* tetragonal calcium silicon nitride (space group I4̄2d, #122): PBEsol, on the structure from HSE06 PBEsol high-frequency dielectric constant 5.05